Calculated properties

Formula & Symmetry & System & experimental value & Theory & Surface energy [J/m²] \\
\hline
Ba5Nb2O11 & C2/c, no. 15 & (001) facet, half a layer of O termination above Ba & - & r2SCAN & 0.58 \\
AuPd5Ge & P4/mmm, no. 123 & (100) facet, half a layer of Pd2Au termination above Pd3Ge & - & r2SCAN & 1.46 \\
SiO2 & Ibam, no. 72 & (011) facet, O termination above Si & SiO2 (phase not stated): mean surface energy 0.307 J/m² (silica) & r2SCAN & 2.39 \\
YPSe3S & P-1 & (011) surface, ending in Se (out of YSe) over Se, P, Y (out of YSe) and S & - & r2SCAN+rVV10 & 0.27 \\
CdMg2O3 & Cc, no. 9 & (010) facet, MgCdO termination above O & - & r2SCAN & 1.26 \\
MoPt2-type Pt2V & Immm, no. 71 & (011) facet, Pt termination above V & - & r2SCAN & 2.52 \\
KPO2NH & R-3, no. 148 & (10-11) facet, O (out of O2N) termination above H, PNH, ON (out of O2N) and O & - & r2SCAN & 0.44 \\
In3Th & Pm-3m, no. 221 & (111) facet, In3Th termination above In3Th & - & r2SCAN & 0.83 \\
MoAgF6 & P-1, no. 2 & (010) facet, F termination above 2 F & - & r2SCAN+U & 0.10 \\
Ti2Co6B & Fm-3m & (111) surface, ending in TiCo3 over B & - & r2SCAN & 2.68 \\
double perovskite IrZnLa2O6 & - & (010) facet, half a layer of O termination above half a layer of O, La, O, ZnIr, O, La, 2 O, 2 O and La & - & r2SCAN & 1.36 \\
Sn3Ca3Sr4N2 & Cmmm, no. 65 & (021) facet, half a layer of Sn termination above Sr & - & r2SCAN & 0.85 \\
CoYGe2 & Cmcm, no. 63 & (010) facet, Ge termination above Y & - & r2SCAN & 1.39 \\
SrNi(CN)4·5H2O & C2/m, no. 12 & (010) facet, 2 H termination above 2 H and 2 N & - & r2SCAN+rVV10 & 0.41 \\
L12 Rh3Nb & - & (111) facet, Rh3Nb termination above Rh3Nb & - & r2SCAN & 2.53 \\
SrCu2SiS4 & I-42m & (001) surface, ending in half a plane of Cu over 2 S & - & r2SCAN & 0.34 \\